When Rh2Si in Pnma (0.2 at.% excess Si) is calculated with PBEsol + transition-state theory with r²SCAN vibrations (remark: the same calculation in r2SCAN missed its lab check on diffusion in compounds; a lower path may exist), the activation energy for net-transport (not tracer) diffusion of Si along the a axis at 300 °C is 1.77 eV, the log10 of the mass-transport (non-tracer) diffusion coefficient of Si along the a axis in cm²/s at 100 °C is -29.3, the log10 of the mass-transport (non-tracer) diffusion coefficient of Si along the a axis in cm²/s at 300 °C is -21.0 and the log10 of the mass-transport (non-tracer) diffusion coefficient of Si along the a axis in cm²/s at 400 °C is -18.7.

We ran r2SCAN on interstitial Co in a-SiN:H with 20 at.% H (charge 0, mean over cells) (remark: the glass is a bond-switching model) and found that its Bader net charge q_B of Co at the top of the migration barrier is 0.27 e, its net spin moment at the migration saddle point is 1 Bohr magnetons, its nearest-neighbor distance of Co at the transition state of migration is 1.75 angstrom and its E_strain of the glass (transition state of migration) is 1.45 eV.

When dissociative ionization of gaseous InH2Br into InHBr + H⁺ + 2 e⁻ by electron impact is calculated with ωB97M-V//ωB97X-D3(BJ) (remark: not checked against measurements), the thermochemical threshold E_th(0 K) is 16.39 eV.

We ran HSE06 on monoclinic Hf0.5Zr0.5O2 of space group P21/c doped with Nb at a 6.25% cation-site fraction and N at a 3.12% anion-site fraction (stress-free, one quasi-random Hf15Zr15Nb2O62N2 cell) (remark: not checked against measurements) and found that its smallest of the three pseudocubic lattice parameters is 5.129 angstrom, its pseudocubic lattice parameter b_pc, with a_pc ≤ b_pc ≤ c_pc is 5.172 angstrom and its longest pseudocubic lattice parameter is 5.314 angstrom.

We ran LAK on r²SCAN geometries on an O atom (bonded to 1 In, 2 Ga and 1 Zn; 3.96 Å from the defect) at interstitial H (charge -1; as H on metal; nearest metals Zn at 1.7 Å, Ga at 1.9 Å, In at 3.0 Å, In at 3.3 Å and Zn at 3.4 Å) in glassy InGaZnO4 (remark: such values missed their lab check; a learned potential made the glass; usually not the lowest form at this charge) and found that its C_Q(¹⁷O) is -2.47 MHz.

We ran PBEsol ΔSCF on r²SCAN+rVV10 geometries on an N atom (in C10H24N3W; bonded to C and W, and to Ru of the surface; one of 2 alike) of reacted W(NtBu)2(NMe2)2 (split into C10H24N3W (on Ru) and C2H6N (on Ru)) on clean (0001) surface of ruthenium (coverage 0.63 per nm²) (remark: not checked against measurements; other products may be lower) and found that its core-level N 1s binding-energy shift (relative to N bonded to C and W in gaseous W(NtBu)2(NMe2)2, after adding the adsorbate-free surface's work function) is 0.15 eV.

When the etch step (*N)SiF3 + HF(g) + HF(g) → *NH + HF(g) + SiF4(g) (HF breaking the last Si-N back bond, with a second HF as the proton's relay; once the site has reacted with 2 HF) on β-Si3N4(0001) slab capped with 6.0 OH/nm² and 6.0 NH/nm² (1.50 nm² cell) is calculated with r²SCAN+rVV10 (remark: one edge is a state of the slab's back; the product has a lower form; the surface is metastable, as it has a lower form), the calculated E_g (thin slab with surface states, after the step, any gaseous product desorbed) is 4.64 eV.

We ran r²SCAN+rVV10 on aniline adsorbed on bare Cu(100) (coverage 0.99 per nm², intact) and found that its Bader charge on the adsorbate (net, positive for electron loss) is -0.16 e and its ΔΦ_ads is -1.41 eV.

When the Al_Ga–V_Ga complex in alpha-gallium(III) nitride (charge -1, spin 1, about C1 symmetry, nucleus: Al with 4 N at 1.80 to 1.92 Å, part of the defect, 3.87 Å from the atom with the most spin) is calculated with r²SCAN on HSE06 geometries (remark: the isotropic part lacks core polarization), the ²⁷Al isotropic hyperfine coupling constant is -2.62 MHz and the ²⁷Al anisotropic hyperfine constant b (A∥ = a + 2b) is 0.19 MHz.

We ran ωB97X-D3(BJ) on the gas-phase oxidative addition Ir(Me-amd)(CO)2 + NH3 → IrH(Me-amd)(NH2)(CO)2 (Me-amd: N,N'-dimethylacetamidinate) and found that its Hirshfeld atomic charge on iridium in reactant 1 is 0.06 e, its length of the reacting N–H bond in the second reactant is 1.01 angstrom, its MBO of the reacting N–H bond in reactant 2 is 1.00 and its Hirshfeld charge at the N center of the second reactant is -0.33 e.

We ran CCSD(T)//ωB97X-D3(BJ) on the reaction ZrCl2Br(g) + e⁻ → ZrCl2⁺(g) + Br⁻(g) + e⁻ (remark: not checked against measurements) and found that its thermochemical threshold E_th(0 K) is 8.60 eV.

We ran rev-vdW-DF2 on the surface reaction SiCl2I2_ads → SiClI2_ads + Cl_ads on tetragonal MoSi2(110) terminated by both Mo and Si atoms (remark: not checked against measurements) and found that its reaction energy relative to isolated adsorbed species, without coadsorbate interactions is -0.74 eV.

We ran r²SCAN+rVV10 on the reaction RuCpEt(CO)2 → Ru(C5H5)Et(CO)* + CO (RuCpEt(CO)2 = dicarbonyl(cyclopentadienyl)(ethyl)ruthenium) on a-WO3 with 4.1 OH/nm² (W native oxide model) (1.46 nm² cell) (remark: not checked against measurements; may be too low, as electrons probably enter the slab's coarsely sampled conduction band; one patch of a glass that a learned potential made) and found that its reaction energy before product desorption, relative to the separated reactants is 0.81 eV, its overall reaction energy, separated reactants to separated products is 0.99 eV and its reaction energy for desorption of the gaseous product is 0.17 eV.

We ran B2GP-PLYP-D3(BJ)//ωB97X-D3(BJ) on gaseous Zr(OH)4 (name: tetrahydroxozirconium) (remark: not checked against measurements) and found that its vertical ionisation energy (VIE) is 11.06 eV and its IE_ad is 10.40 eV.

When the reaction SiI2* → SiI* + I* on Si-terminated NiSi2(111) is calculated with rev-vdW-DF2 (remark: this method missed its lab check; no saddle, as the path falls straight to the products; a reactant or product has no intact minimum), the energy of the highest point on the proposed path relative to the gas-phase reactant is -2.13 eV.

When adsorbed SiH2SiH2 on Mo(111) is calculated with rev-vdW-DF2, the Bader charge on the adsorbate (net) is -0.73 e, the ΔΦ (after minus before adsorption) at one adsorbate per 1.2 nm² is 0.16 eV and the wavenumber of the stiffest harmonic adsorbate mode is 2067 cm⁻¹.